First-principles data

With HSE, we obtain for BiCaFSe2 (space group P4/nmm, no. 129) a calculated direct gap E_g^dir of 1.00 eV, a calculated fundamental gap including spin–orbit effects of 0.41 eV and a calculated direct band gap with SOC of 0.41 eV. With r²SCAN, we obtain for strontium aluminum germanide (Sr14Al8Ge3) (space group R-3, no. 148) a K/μ of 1.59, a compressional wave velocity of 4.14 km/s, a shear-wave speed c_s of 2.42 km/s, an average sound velocity of 2.68 km/s, a Debye temperature θ_D of 248 K and a glass limit of κ_lat of 0.48 W/mK. With r2SCAN+rVV10, we obtain for sodium thallium gallium chloride (NaTlGa2Cl8) (space group R-3, no. 148) a main component V_zz of the EFG tensor at Ga of -0.36 ×10²¹ V/m², a (V_xx − V_yy)/V_zz at the Ga site of 0.00, a magnitude of the Ga quadrupole coupling constant of 1.50 MHz and a highest ν_NQR(Ga) of 0.749 MHz. With r²SCAN, we obtain for O8RbRhS2 (space group C2/m, no. 12) a main component V_zz of the EFG tensor at S of -2.58 ×10²¹ V/m², a (V_xx − V_yy)/V_zz at the S site of 0.25, a magnitude of the S quadrupole coupling constant of 4.33 MHz and a highest ν_NQR(S) of 2.19 MHz. Calculations on C7H7N3OS (space group P-1, no. 2) with r2SCAN+rVV10 yield a ΔE(VB1–VB2) of 0.12 eV. Calculations on intermetallic BaAg2Sn (space group R-3m, no. 166) with r²SCAN yield a main component V_zz of the EFG tensor at Ba of -5.93 ×10²¹ V/m², a (V_xx − V_yy)/V_zz at the Ba site of 0.00, a magnitude of the Ba quadrupole coupling constant of 33.8 MHz, a highest ν_NQR(Ba) of 16.9 MHz, a main component V_zz of the EFG tensor at Ag of 13.3 ×10²¹ V/m² and a (V_xx − V_yy)/V_zz at the Ag site of 0.00. Calculations on copper mercury aluminum selenide (CuHg2AlSe4) (space group I-4, no. 82) with HSE yield a calculated E_gap of 0.9 eV. Calculations on intermetallic MgNiAl5 (space group P4/mmm, no. 123) with r²SCAN yield a formation energy per atom of -0.2 eV atom⁻¹.